Simulation summary

formula & system & theory & remark & result \\
\hline
unmodified GaN (10-10) surface & ordered monolayer of the phosphonic acid C2H7O3P (R-PO(OH)2 → RPO3H* + H*, R = ethyl, H* on a surface anion), 1-molecule cell, 3.04 molecules/nm² & optB88-vdW on rev-vdW-DF2 geometries & this kind of calculation missed its lab check; such changes were mostly too negative; protons moved, so the layer isn't quite the equation's product & change in work function on coating (the step in the vacuum level, with no band bending) 0.35 eV \\
bare Ru(0001) surface & ordered monolayer of the phosphonic acid C6H2F5O3P (R-PO(OH)2 → RPO3H* + ½ H2, R = pentafluorophenyl), 2-molecule cell, 3.97 molecules/nm² & r²SCAN+rVV10 on rev-vdW-DF2 geometries & this kind of calculation missed its lab check; such changes were mostly too negative & change in work function on coating -0.77 eV \\